Simulation summary

Within HSE06 hybrid DFT, an O vacancy–H complex in the interface region of SiO2 on Si(001), model no. 3 (d_int = 0.3 Å (in Si, from interface #1)) (remark: one site in one model) is found to have a net spin magnetic moment in charge state +1 of 0.00 μB, a length of the shortest bond formed by the H atom, with Si, charge state +1 of 1.676 Å and an IAO charge of the H atom, charge state +1 of -0.16 e. interstitial oxygen near the interfaces of a Hf0.5Zr0.5O2/SiO2 bilayer dielectric on Si(001) (0.7 Å into the amorphous SiO2 from interface 2, the first interface of SiO2 with Hf0.5Zr0.5O2, bonded to 1 Hf + 2 Zr at charge 0, bonded to 1 Hf + 2 Si at charge -2) was studied in HSE06 hybrid DFT (remark: one site in one model; its depth differs with its charge), where its net spin magnetic moment in charge state -2 equals 0.00 μB, its length of the shortest bond formed by the O atom, with Si, charge state -2 equals 1.690 Å and its IAO charge of the O atom, charge state -2 equals -0.89 e.